Q: What does PBE+D3(BJ) give for Ga1 In1 P1 Sb1 [Cm, No. 8] (remark: doubtful: it includes the strain energy of another functional's geometry)?
A: The energy of formation is -0.13 eV/atom.

Q: What does PBEsol give for C1 Hf2 N4 Ti3 [R-3m, No. 166]?
A: The energy of formation is -1.69 eV/atom.

Q: What does PET-MAD-S 1.6 (machine-learned potential) give for Mo1 W2 [Cmme, No. 67]?
A: The energy of formation is 0.00 eV/atom.

Q: What does TPSS give for PdCu7 [Pmmm] (remark: doubtful: it includes the strain energy of another functional's geometry)?
A: The energy of formation is -0.02 eV/atom.

Q: What does PET-MAD-S 1.6 (machine-learned potential) give for Mo3CP2 [R32]?
A: The energy of formation is -0.36 eV/atom.

Task: estimate the r2SCAN result for Au4 P4 Pb1 Si1 [Amm2, No. 38] (remark: doubtful: it includes the strain energy of another functional's geometry).
Answer: energy of formation -0.03 eV/atom

Task: estimate the PBE result for ordered Hf₀.₅Zr₀.₅O₂ [P2₁2₁2₁, No. 19] (remark: doubtful: it includes the strain energy of another functional's geometry).
Answer: energy of formation -3.52 eV/atom

Q: What does revPBE give for HfO2 [P42/nmc] (remark: doubtful: it includes the strain energy of another functional's geometry)?
A: The energy of formation is -3.23 eV/atom.
Experiment gives HfO2 (phase not stated) a formation enthalpy of -271.5 kcal/mol (298 K).